Compound & Space group & Case & Theory & Remark & Result \\
\hline
Hf$_{3}$Se$_{5}$Te & R3 & 2D sheet, 2L & r2SCAN+rVV10 & - & directional harmonic mean hole mass ⟨1/m$_{h}$*⟩⁻¹ 0.185 m_e \\
Hf$_{2}$TiSnO$_{8}$ & P2 & - & PBEsol+U & doubtful & directional harmonic mean hole mass ⟨1/m$_{h}$*⟩⁻¹ 3.617 m_e \\
Mg$_{2}$GeSiN$_{4}$ & Pc & - & DFT-PBE & - & directional harmonic mean hole mass ⟨1/m$_{h}$*⟩⁻¹ 1.512 m_e \\
NaLaHf$_{2}$O$_{6}$ & I$\bar{4}$2m & - & DFT (r2SCAN) & - & directional harmonic mean hole mass ⟨1/m$_{h}$*⟩⁻¹ 1.197 m_e \\
Tl$_{2}$SnCl$_{6}$ & I4/mmm & - & DFT (r2SCAN) & doubtful & directional harmonic mean hole mass ⟨1/m$_{h}$*⟩⁻¹ 1.598 m_e \\
TiSn$_{2}$S$_{3}$Se$_{3}$ & R3 & - & r2SCAN+D3(BJ) & doubtful: the gap is so narrow that the bands may be inverted & directional harmonic mean hole mass ⟨1/m$_{h}$*⟩⁻¹ 0.461 m_e \\
Na$_{3}$BSe$_{2}$S & Cc & - & LDA+SOC & - & directional harmonic mean hole mass ⟨1/m$_{h}$*⟩⁻¹ 1.717 m_e \\
Ti2N2O & Cmc21 & - & DFT (r2SCAN) & doubtful & directional harmonic mean hole mass ⟨1/m$_{h}$*⟩⁻¹ 1.887 m_e \\
NaLi$_{5}$Sb$_{2}$ & P3m1 & - & DFT-PBEsol & - & directional harmonic mean hole mass ⟨1/m$_{h}$*⟩⁻¹ 0.422 m_e; Hill shear modulus 20.87 GPa; VRH Young's modulus 50.05 GPa; Γ-point frequency of the computational cell's topmost phonon branch 386.0 1/cm; mixing enthalpy with respect to P63/mmc Na$_{3}$Sb and P63/mmc Li$_{3}$Sb 15.11 meV atom⁻¹; Voigt-Reuss-Hill Poisson ratio ν$_{VRH}$ 0.199 \\
Sb2S3 & R-3m & sheet, 2 layers & optB88-vdW & - & directional harmonic mean hole mass ⟨1/m$_{h}$*⟩⁻¹ 1.472 m_e \\
InB$_{2}$Al$_{3}$P$_{6}$ & Cm & - & rSCAN & - & directional harmonic mean hole mass ⟨1/m$_{h}$*⟩⁻¹ 0.403 m_e \\
ordered Al$_{0.5}$In$_{0.5}$GaO$_{3}$ & R3 & - & DFT-PBEsol & doubtful & directional harmonic mean hole mass ⟨1/m$_{h}$*⟩⁻¹ 1.575 m_e \\